Computed values

r2SCAN predicts that a Zn atom (bonded to 4 O; to 5 O without the defect; 2.38 Å from the defect) at an O vacancy holding one H (charge -1; as H on metal; the missing O was bonded to 3 In and 1 Zn; nearest metals Zn at 1.5 Å, Zn at 1.7 Å, Zn at 1.8 Å, Zn at 2.4 Å and Zn at 3.2 Å) in amorphous InGaZnO4 (remark: not checked against measurements; a learned potential made the glass; metals trap two of the electrons, and in HSE06 such forms are almost never as stable as charge +1; includes a lasting rearrangement of the glass; without the cell's charged background, about 0.2 eV higher per unit of positive charge; with the core hole its sign may differ) has a Zn 1s BE shift (initial state only) vs. mean Zn BE of the defect-free film of 0.20 eV and a Zn 1s BE shift (initial state only, same atom, defective minus pristine) of 0.03 eV.